- LaPt4Cu (P-6m2): r²SCAN interband contribution to ε_2 at 3 eV 14, interband contribution to ε_2 at 5 eV 7.1
- Rh2In2Ga (P4/mbm, no. 127): r²SCAN interband contribution to ε_2 at 3 eV 9.8, interband contribution to ε_2 at 5 eV 12
- Ba2Pd6AlGe (C2/m, no. 12): r²SCAN interband contribution to ε_2 at 3 eV 10, interband contribution to ε_2 at 5 eV 4.4
- Ti3WGa2 (P4/mmm, no. 123): r²SCAN interband contribution to ε_2 at 3 eV 17, interband contribution to ε_2 at 5 eV 15
- MgAg5Sb (P4/mmm, no. 123): r²SCAN interband contribution to ε_2 at 0.5 eV 76, interband contribution to ε_2 at 0.75 eV 49, interband contribution to ε_2 at 1 eV 27, interband contribution to ε_2 at 1.25 eV 21, interband contribution to ε_2 at 1.5 eV 17, interband contribution to ε_2 at 2 eV 9.3
- CaLaRh5As2 (P4/mmm, no. 123): r²SCAN interband contribution to ε_2 at 0.5 eV 28, interband contribution to ε_2 at 0.75 eV 34, interband contribution to ε_2 at 1 eV 52, interband contribution to ε_2 at 1.25 eV 39, interband contribution to ε_2 at 1.5 eV 36, interband contribution to ε_2 at 2 eV 18
- AgAu2AlTe4 (I-42m): r2SCAN+rVV10 interband contribution to ε_2 at 0.5 eV 29, interband contribution to ε_2 at 0.75 eV 26, interband contribution to ε_2 at 1 eV 13, interband contribution to ε_2 at 1.25 eV 6.0, interband contribution to ε_2 at 1.5 eV 3.4, interband contribution to ε_2 at 2 eV 0.95
- ScIn2 (Pnma, no. 62): r²SCAN interband contribution to ε_2 at 0.5 eV 104, interband contribution to ε_2 at 0.75 eV 56, interband contribution to ε_2 at 1 eV 36, interband contribution to ε_2 at 1.25 eV 28, interband contribution to ε_2 at 1.5 eV 22, interband contribution to ε_2 at 2 eV 21